Computed values

At the r²SCAN+rVV10 level, C17H11IN6 (space group Cc) shows a hole mass (along [101]) of 2.0 m_e.

At the r²SCAN level, AgZnF₅ (space group P1̄) shows a hole mass (at 7° from [110]) of 0.87 m_e, a hole mass (at 22° from [1−11]) of 9.4 m_e and a hole mass (at 22° from [10−1]) of 26 m_e.